First-principles data

crystal & method & remark & result \\
\hline
(110) twin boundary in B20 CoSi & RPBE & not checked against measurements; a lower structure may exist & grain boundary energy 0.921 J m⁻² \\
Σ13 (320)[001] symmetric tilt grain boundary in rutile SnO2 & HSE06 & not checked against measurements; may depend on the cell's size & grain boundary energy 1.783 J m⁻² \\
Σ11 (113)[1-10] symmetric tilt grain boundary in CsCl-type IrAl & PBEsol & not checked against measurements & grain boundary energy 1.403 J m⁻² \\
asymmetric 61° boundary between (1 -1 0 1)- and (8 -3 -5 -7)-terminated grains of hcp Ru & PBEsol & not checked against measurements & grain boundary energy 2.29 J m⁻² \\
Σ = 13 (31-40)[0001] symmetrical tilt boundary in AlB2-type TiB2 & PBEsol & not checked against measurements & grain boundary energy 2.896 J m⁻² \\
Σ57 (227)[1-10] symmetric tilt grain boundary in CsCl-type RhAl & r²SCAN & not checked against measurements & grain boundary energy 1.561 J m⁻²; excess volume per unit interface area 0.43 angstrom \\
(201)[010] STGB in C11b WSi2 & RPBE & not checked against measurements; a lower structure may exist & grain boundary energy 1.906 J m⁻² \\
asymmetric Σ3 (771)/(113) tilt boundary about [1-10] in face-centred cubic copper & PBEsol & the same calculation in r2SCAN missed its lab check & grain boundary energy 0.433 J m⁻² \\
Σ51 (551)[1-10] symmetric tilt grain boundary in fluorite CoSi2 & PBEsol & not checked against measurements; may include another fault beside the boundary; a lower structure may exist; may depend on the cell's size & grain boundary energy 0.946 J m⁻² \\
(201)[010] symmetric tilt GB in C11b-structure MoSi2 & r²SCAN & not checked against measurements & grain boundary energy 2.064 J m⁻²; excess volume per unit interface area 0.26 angstrom \\
the asymmetric 35.4° grain boundary (1 -4 1)/(-11 -4 5) (Σ27) in fcc Al & PBEsol & not checked against measurements & grain boundary energy 0.6 J m⁻² \\
Σ17 [001] symmetric tilt grain boundary on the (410) plane of rocksalt TaC & PBEsol & not checked against measurements & grain boundary energy 2.610 J m⁻² \\
Σ27 (552)[1-10] symmetric tilt grain boundary in CsCl-type NiAl & r²SCAN & not checked against measurements & grain boundary energy 1.394 J m⁻²; excess volume per unit interface area 0.32 angstrom \\
Σ15 (5-12)[11-2] symmetric tilt grain boundary in fcc Au & r²SCAN & this method missed its lab check & grain boundary energy 0.418 J m⁻²; interfacial excess volume per unit area 0.31 angstrom \\
Σ15 (5-12)[11-2] symmetric tilt grain boundary in fcc Ir & r²SCAN & this method missed its lab check & grain boundary energy 1.858 J m⁻²; excess volume per unit interface area 0.40 angstrom \\
Σ3 (111)[1-10] symmetric tilt grain boundary in bcc Mo & RPBE & the same calculation in r2SCAN missed its lab check & grain boundary energy 1.794 J m⁻² \\
Σ5 (430)/(100)[001] asymmetric tilt grain boundary in fcc Rh & r²SCAN & this method missed its lab check & grain boundary energy 1.601 J m⁻²; excess volume per unit interface area 0.37 angstrom \\
the (50-52) twin boundary in WC-type MoP & RPBE & not checked against measurements; a lower structure may exist; may depend on the cell's size & grain boundary energy 1.513 J m⁻² \\
Σ5 [001](310) symmetric tilt grain boundary in fcc Ag & PBEsol & the same calculation in r2SCAN missed its lab check & grain boundary energy 0.659 J m⁻² \\
Σ21 (4-21)[11-2] symmetric tilt grain boundary in diamond-cubic Si & r²SCAN & not checked against measurements & grain boundary energy 0.769 J m⁻²; interfacial excess volume per unit area 0.18 angstrom \\
Σ = 13 (431)[-111] symmetrical tilt boundary in CsCl-type RuAl & PBEsol & not checked against measurements & grain boundary energy 1.601 J m⁻² \\
Σ83 (119)[1-10] symmetric tilt grain boundary in rock-salt HfN & PBEsol & not checked against measurements; may depend on the cell's size & grain boundary energy 2.246 J m⁻² \\
Σ5 (430)/(100)[001] asymmetric tilt grain boundary in bcc W & PBEsol & the same calculation in r2SCAN missed its lab check & grain boundary energy 2.708 J m⁻² \\
bcc Ta Σ3[1-10](33-2)/(-1 -1 14) ATGB & PBEsol & the same calculation in r2SCAN missed its lab check & grain boundary energy 0.821 J m⁻² \\
the Σ3 (110)/(114)[1-10] asymmetric tilt grain boundary in rock-salt TiC & RPBE & not checked against measurements; may depend on the cell's size & grain boundary energy 1.586 J m⁻² \\
Σ5 (110)/(7-10)[001] asymmetric tilt grain boundary in bcc Nb & RPBE & the same calculation in r2SCAN missed its lab check; may depend on the cell's size & grain boundary energy 1.246 J m⁻² \\
the (10-11) twin boundary in WC-type TaN & PBEsol & not checked against measurements & grain boundary energy 1.628 J m⁻² \\
Σ13 (31-40) twin boundary in WC-type WC & r²SCAN & not checked against measurements & grain boundary energy 3.315 J m⁻²; excess volume per unit interface area 0.16 angstrom \\
(30-31)[1-210] STGB in hcp Re & PBEsol & the same calculation in r2SCAN missed its lab check; may depend on the cell's size & grain boundary energy 1.621 J m⁻² \\